Calculated properties

With HSE, we obtain for MgGeSe2 (P-3m1) a theoretical E_gap of 1.37 eV.
With GGA-PBEsol, we obtain for SrCa₂Ni₃Si₆ (#12) a theoretical E_gap of 0.00 eV.
Calculations on LiAgPbF₆ (#149) with HSE yield a theoretical E_gap of 2.64 eV.
With r²SCAN+D3(BJ), we obtain for HfPt₂S₅Se (#156) a theoretical E_gap of 0.26 eV.
Calculations on GaGe2Bi (I-42d) (on the lattice of GaGe2Sb) with HSE yield a theoretical E_gap of 0.00 eV.
Calculations on Zn4SSe3 (Cm) with r²SCAN yield a theoretical E_gap of 2.02 eV.
With HISS+SOC, we obtain for Hf₂Ti₄CN₅ (#156) a theoretical E_gap of 0.00 eV.
With HSE, we obtain for Ca₄NSbTe (#63) a theoretical E_gap of 1.41 eV.
With evGW0@r²SCAN, we obtain for Li₂TlAsI₆ (#148) a theoretical E_gap of 3.22 eV.
Calculations on Rh5Pt (P4/mmm) with HSEsol yield a theoretical E_gap of 0.00 eV.
Calculations on ordered Hf₀.₅Zr₀.₅O₂ (#11) with GGA-PBEsol yield a theoretical E_gap of 4.49 eV.
Calculations on Hg6SeSTe4 (C2) with r²SCAN yield a theoretical E_gap of 1.03 eV.
Calculations on LaMoN₃ (#26) with HSE yield a theoretical E_gap of 2.13 eV.
Calculations on SrCa2O3 (Immm) with GGA-PBEsol yield a theoretical E_gap of 2.83 eV.
With HSE, we obtain for BaYPd₂P₂ (#164) a theoretical E_gap of 0.00 eV.
With GW (G₀W₀@HSE06), we obtain for MgSe (P42/mnm) a theoretical E_gap of 4.56 eV. In the lab, MgSe (zinc blende, F-43m) shows a band gap of 4.05 eV (300 K).
With HSE06+D3(BJ), we obtain for ordered InSe₂.₅S₀.₅ (#1) (-1% uniaxial strain along [001]) a theoretical E_gap of 1.40 eV.
With GGA-PBEsol, we obtain for K2Li2MgZnTe4 (Cm) a theoretical E_gap of 1.13 eV.
Calculations on ordered BaS₀.₂Se₀.₈ (#71) with GGA-PBEsol yield a theoretical E_gap of 1.85 eV.
Calculations on ordered CdS₀.₂Te₀.₈ (#119) with MS1 yield a theoretical E_gap of 0.88 eV.
Calculations on LiAgGa₂S₄ (#121) (+2.4% biaxial strain in the (001) plane, other dimensions held) with HSE yield a theoretical E_gap of 2.35 eV.
Calculations on Sc3AlO (Pm-3m) with HSE yield a theoretical E_gap of 0.00 eV.
Calculations on ordered GaAs₀.₅Sb₀.₅ (#129) (on the lattice of In2AsSb) with HSE yield a theoretical E_gap of 0.00 eV. Experiment gives unstrained GaAs0.5Sb0.5 (alloy, F-43m) a band gap of 0.81 eV.
Calculations on Y₄InZn (#123) with OFR2 yield a theoretical E_gap of 0.00 eV.
With TASK, we obtain for Mg3ZnO4 (Pmmm) (-2% uniaxial strain along [010]) a theoretical E_gap of 4.91 eV.
With HISS+SOC, we obtain for Zn₄Se₂STe (#121) a theoretical E_gap of 2.68 eV.
Calculations on InSiS₃ (#162) with HSE06+D3 yield a theoretical E_gap of 2.34 eV.
Calculations on Sn₃TeSe₅ (#146) (on the lattice of Pt3TeSe5) with rVV10 yield a theoretical E_gap of 0.00 eV.
Calculations on Cr3W5 (Im-3m) with rMS-RPBEl yield a theoretical E_gap of 0.00 eV.
Calculations on Li₂O (#225) with DD-RSH-CAM yield a theoretical E_gap of 8.87 eV. Experimentally, it has a band gap of 8.0 eV (single crystal).
Calculations on Al₆PAs₂Sb₃ (#156) (+1.5% biaxial strain in the (0001) plane, other dimensions held) with SCAN+rVV10 yield a theoretical E_gap of 0.58 eV.
Calculations on ScAlCO (#166) with HSE yield a theoretical E_gap of 1.20 eV.